Simulation summary

crystal, case, functional, remark, result
an O vacancy near the interface of SiO2 on Si3N4 (model 2), "1.3 Å into the amorphous SiO2 from interface 1, at a site bonded to 2 Si, Fermi level at the VBM of amorphous Si3N4, against O2 molecules", r2SCAN, one site in one model; includes a wider rearrangement of the stack; not checked against measurements, E_f (q = -1) 8.55 eV; E_f (q = -2) 11.75 eV
Ir(CH2CHCHCH2)Cp adsorbed on Ir(111) precovered with 5.6 NH per nm², lateral cell area: 1.61 nm², r2SCAN+rVV10//rev-vdW-DF2, the same calculation in rev-vdW-DF2 missed its lab check on clean surfaces; the layer has a lower arrangement that the search missed; the search may have missed a lower arrangement of the layer, formation energy (against Ir(CH2CHCHCH2)Cp(g)) -1.08 eV